Calculated properties

## Ag5SnSe6 (space group C2/m), (010) surface, 17.3 Å film
HSE06 results
work function Φ: 5.26 eV